Calculated properties

When the band of the O-H stretch of hydrogen-bonded OH bonded to Si (one mode per cell) at the reacting site before the step O-Ru(EtCp)* + N2H4 → O-Ru(NHNH2)* + EtCpH (earlier: Ru(EtCp)(dmpd) binds at O-H and loses dmpd as Hdmpd; dmpd = 2,4-dimethylpentadienyl) on α-cristobalite SiO$_2$(101) with a single-silanol density of 4.9 nm⁻² (simulation cell of 1.6 nm²) is calculated with rev-vdW-DF2 (remark: such values missed their lab check in r2SCAN+rVV10), the harmonic frequency ω is 3356 cm-1.